First-principles data

| Compound | Space group | Functional | Volume [Å³/atom] |
|---|---|---|---|
| Ru2RhAl3 | #164 | DFT (PBEsol) | 13 |
| AlHfNbO6 | #102 | r2SCAN meta-GGA | 11 |
| HfPtSe3Te | Cm | rVV10 | 26 |
| SrCaAg2O4 | P-1 | DFT (PBEsol) | 14 |